Computed values

compound & space group & case & method & remark & result \\
\hline
WMo2Ru3 & P-6m2 & neutral Mo vacancy (V_Mo), 54-atom cell & r2SCAN meta-GGA & - & density of states within about 0.4 eV of the Fermi energy 0.914 states/eV per atom \\
A15 niobium-germanium & Pm-3n & - & optB88-vdW & - & density of states within about 0.4 eV of the Fermi energy 1.148 states/eV per atom \\
Cu7Sn & Fm-3m & Bi substituting for Sn, 1 in 4 & r2SCAN meta-GGA & - & density of states within about 0.4 eV of the Fermi energy 0.295 states/eV per atom \\
ScIrCoIn & F-43m & Y atom occupying a Sc lattice site (Y_Sc), 1 in 8 & HISS & - & density of states within about 0.4 eV of the Fermi energy 0.208 states/eV per atom \\
Sr2MnO3F & P4/nmm & K atom occupying a Sr lattice site (K_Sr) (next to 5 F and 4 O), 25% K & DFT-LDA & not the ground state & density of states within about 0.4 eV of the Fermi energy 0.190 states/eV per atom; spin polarization near the Fermi level 38.02 %; net spin magnetization integrated over the cell 6.834 μ_B; largest local magnetic moment (spin contribution) 3.041 μ_B \\
full-Heusler MnCo2Al & - & - & GGA-PBEsol & - & density of states within about 0.4 eV of the Fermi energy 0.716 states/eV per atom; spin polarization near the Fermi level 68.53 %; largest local magnetic moment (spin contribution) 2.589 μ_B \\
LaNiGa3 & I4mm & Ba atom occupying a La lattice site (Ba_La), 1 in 5 & r2SCAN meta-GGA & - & density of states within about 0.4 eV of the Fermi energy 0.488 states/eV per atom \\
Sc5Rh2Au & Fmmm & neutral Au vacancy, 32-atom cell & r²SCAN+SOC & - & density of states within about 0.4 eV of the Fermi energy 0.877 states/eV per atom \\
As & P-3m1 & neutral As vacancy, 36-atom cell & rVV10 & - & density of states within about 0.4 eV of the Fermi energy 0.223 states/eV per atom \\
PdNi7Ge2Si6 & Pm & - & r2SCAN meta-GGA & - & density of states within about 0.4 eV of the Fermi energy 0.285 states/eV per atom \\
Ag7Al & Fm-3m & Sn atom occupying an Al lattice site (Sn_Al), 1 in 4 & HSE06 hybrid DFT & - & density of states within about 0.4 eV of the Fermi energy 0.204 states/eV per atom \\
V3Mo2Pd & P4/mmm & Ti atom occupying a vanadium lattice site (Ti_V) (next to 4 Mo, 4 Pd and 6 V), 1 in 12 & HSE06 hybrid DFT & - & density of states within about 0.4 eV of the Fermi energy 0.646 states/eV per atom \\
C15 NbCo2 & Fd-3m & Mg atom occupying a Co lattice site (Mg_Co), 1 in 16 & r2SCAN meta-GGA & - & density of states within about 0.4 eV of the Fermi energy 1.372 states/eV per atom \\
Nb2WSi3C6 & P3m1 & As substituting for C (site 1 of 6), 1 in 24 & GGA-PBEsol & - & density of states within about 0.4 eV of the Fermi energy 0.293 states/eV per atom \\
Mg4CuGa & I422 & In atom occupying a Mg lattice site (In_Mg), 1 in 16 & r²SCAN+SOC & - & density of states within about 0.4 eV of the Fermi energy 0.351 states/eV per atom \\
Ca2Zn3InGa4 & C222 & Hf atom occupying a Ca lattice site (Hf_Ca), 1 in 6 & GGA-PBEsol & - & density of states within about 0.4 eV of the Fermi energy 0.270 states/eV per atom \\
Fe3S8 & R-3 & - & r2SCAN meta-GGA & - & density of states within about 0.4 eV of the Fermi energy 0.225 states/eV per atom; spin polarization near the Fermi level -69.47 %; largest local magnetic moment (spin contribution) 0.555 μ_B \\
Mn7Fe9 & Pm-3m & - & MS-B86bl & - & density of states within about 0.4 eV of the Fermi energy 0.952 states/eV per atom; spin polarization near the Fermi level 76.14 %; largest local magnetic moment (spin contribution) 2.489 μ_B \\
HfZrPd2Cu2Al2 & P-4m2 & neutral Hf vacancy (V_Hf), 32-atom cell & GGA-PBEsol & - & density of states within about 0.4 eV of the Fermi energy 0.491 states/eV per atom \\
CoNi2Cu & P4/mmm & - & GGA-PBEsol & - & density of states within about 0.4 eV of the Fermi energy 0.985 states/eV per atom; spin polarization near the Fermi level -54.27 %; largest local magnetic moment (spin contribution) 1.699 μ_B \\
Hf4TiCN4 & I4/m & - & HSE06 hybrid DFT & - & density of states within about 0.4 eV of the Fermi energy 0.256 states/eV per atom \\
Hf4SiN3 & P6_3/mmc & neutral C in an interstitial position (C_i), 48-atom cell & GGA-PBEsol & - & density of states within about 0.4 eV of the Fermi energy 0.307 states/eV per atom \\
Cr4BC & Fdd2 & - & WC & - & density of states within about 0.4 eV of the Fermi energy 0.779 states/eV per atom \\
TiPd7 & Fm-3m & neutral Ti-on-Pd antisite (Ti_Pd) (next to 10 Pd and 2 Ti), 32-atom cell & TM & - & density of states within about 0.4 eV of the Fermi energy 0.883 states/eV per atom \\
Sr2Cu2Zn & C2/m & Li atom occupying a Cu lattice site (Li_Cu), 1 in 14 & AM05 & - & density of states within about 0.4 eV of the Fermi energy 0.558 states/eV per atom \\
Mn2B & I4/mcm & Mo substituting for Mn, 1 in 16 & DFT-LDA & - & density of states within about 0.4 eV of the Fermi energy 0.967 states/eV per atom; net spin magnetization integrated over the cell 0.062 μ_B; largest local magnetic moment (spin contribution) 0.092 μ_B \\
LiCu3MnSe4 & P-43m & Fe atom occupying a Mn lattice site (Fe_Mn), 1 in 4 & r2SCAN meta-GGA & - & density of states within about 0.4 eV of the Fermi energy 0.462 states/eV per atom; spin polarization near the Fermi level 59.84 %; net spin magnetization integrated over the cell 13.01 μ_B; largest local magnetic moment (spin contribution) 3.772 μ_B \\
Hf3ZrSb2As2 & P3m1 & neutral Hf vacancy (site 3 of 3), 32-atom cell & GGA-PBEsol & - & density of states within about 0.4 eV of the Fermi energy 0.429 states/eV per atom \\
PdAg15 & P-6m2 & - & GGA-PBEsol & - & density of states within about 0.4 eV of the Fermi energy 0.314 states/eV per atom \\
TaNb2MoS8 & Pmm2 & neutral S vacancy (site 2 of 4), 24-atom cell & HSE06+D3(BJ) & - & density of states within about 0.4 eV of the Fermi energy 0.301 states/eV per atom \\
Pt3Al & P4/mbm & - & r²SCAN+D3(BJ)-ATM & - & density of states within about 0.4 eV of the Fermi energy 0.502 states/eV per atom \\
Y2Pd3RhGe4 & C222 & Cu atom occupying a Pd lattice site (Cu_Pd) (4-fold site), 1 in 9 & r2SCAN meta-GGA & - & density of states within about 0.4 eV of the Fermi energy 0.478 states/eV per atom \\